Simulation summary

r²SCAN gives rhombohedral In₃Ga₂As₄Sb (R3m, No. 160) a lattice constant a of 4.260 Å, a lattice constant c of 52.46 Å, a density of 5.470 g/cm³, a mean distance to the nearest neighbour of 2.558 Å, a shortest distance from As to its first shell of neighbours of 2.454 Å and a longest distance from As to its first shell of neighbours of 2.650 Å.
r²SCAN predicts that Al2PSb (R3m) (at 3 GPa) has a lattice constant a of 4.060 Å, a lattice constant c of 40.02 Å, a density of 3.605 g/cm³, a mean distance to the nearest neighbour of 2.438 Å, a shortest distance from P to its first shell of neighbours of 2.343 Å and a longest distance from P to its first shell of neighbours of 2.438 Å.